First-principles data

Q: What does PBEsol give for SnSi2 [I41/amd] (using the GeSi2 cell parameters)?
A: The mean density of states in a window of roughly ±0.2 eV centred on EF is 0.057 states/eV per atom.

Q: What does HSE06 give for Ti2S [P-3m1] (using the Zr2S cell parameters)?
A: The mean density of states in a window of roughly ±0.2 eV centred on EF is 0.447 states/eV per atom.

Task: estimate the vdW-DF result for Zr2RuCo3 [R-3m].
Answer: mean density of states in a window of roughly ±0.2 eV centred on EF 1.151 states/eV per atom

Task: estimate the r2SCAN result for FeCr2S4 [C2/m] (at 12 GPa).
Answer: mean density of states in a window of roughly ±0.2 eV centred on EF 0.492 states/eV per atom

Task: estimate the TM result for WMnAl [I4mm].
Answer: mean density of states in a window of roughly ±0.2 eV centred on EF 0.448 states/eV per atom and mean Fermi speed 3.341 10⁵ m/s

Task: estimate the LDA result for Ni6TaSb [Cmmm].
Answer: mean density of states in a window of roughly ±0.2 eV centred on EF 0.524 states/eV per atom

Task: estimate the TM result for Ti4ZnInN2 [P-6m2].
Answer: mean density of states in a window of roughly ±0.2 eV centred on EF 0.464 states/eV per atom

Task: estimate the r²SCAN+SOC result for RhPt5 [C2/m].
Answer: mean density of states in a window of roughly ±0.2 eV centred on EF 1.631 states/eV per atom

Q: What does r2SCAN give for hexagonal FeGe [P6/mmm]?
A: The mean density of states in a window of roughly ±0.2 eV centred on EF is 0.522 states/eV per atom, the spin polarization P close to the Fermi level is 2.56 % and the largest local magnetic moment (spin contribution) is 2.377 μ_B.
When it is measured, the ordered moment is 1.7 μB (hexagonal, for Fe, neutron diffraction).

Task: estimate the r2SCAN result for PdNi2InSb [P3m1] (at 2.5 GPa).
Answer: mean density of states in a window of roughly ±0.2 eV centred on EF 0.505 states/eV per atom

Task: estimate the WC result for CsCl-type PdIn (-1% biaxial strain parallel to (111)).
Answer: mean density of states in a window of roughly ±0.2 eV centred on EF 0.343 states/eV per atom, mean Fermi speed 10.13 10⁵ m/s, energy relative to the unstrained structure 2.352 meV/atom and ⟨σ∥⟩ (tension positive) -2.255 GPa

Q: What does rSCAN give for BaAuSi [P-6m2]?
A: The mean density of states in a window of roughly ±0.2 eV centred on EF is 0.732 states/eV per atom and the mean Fermi speed is 4.155 10⁵ m/s.

Task: estimate the r2SCAN result for IrRh3 [P-6m2].
Answer: mean density of states in a window of roughly ±0.2 eV centred on EF 1.479 states/eV per atom, mean Fermi speed 4.128 10⁵ m/s, intraband plasma frequency ωp (isotropic average) 8.218 eV, intraband plasma energy for polarisation parallel to the basal plane 7.865 eV, Drude plasma energy ħω_p along the c axis 8.883 eV and directionally averaged resistivity–mean free path product 3.849 10⁻¹⁶ Ω m²

Q: What does r2SCAN give for CrRh [Pmma] (at 6 GPa)?
A: The mean density of states in a window of roughly ±0.2 eV centred on EF is 0.976 states/eV per atom and the mean Fermi speed is 3.669 10⁵ m/s.

Task: estimate the PBEsol+SOC result for TiV2Mn3 [P4/mmm] (remark: doubtful).
Answer: mean density of states in a window of roughly ±0.2 eV centred on EF 0.460 states/eV per atom, largest local magnetic moment (spin contribution) 1.127 μ_B and max. abs. orbital moment on a single atom 0.013 μ_B

Q: What does optB88-vdW give for BaPdSb2 [Cmcm] (remark: doubtful)?
A: The mean density of states in a window of roughly ±0.2 eV centred on EF is 0.305 states/eV per atom.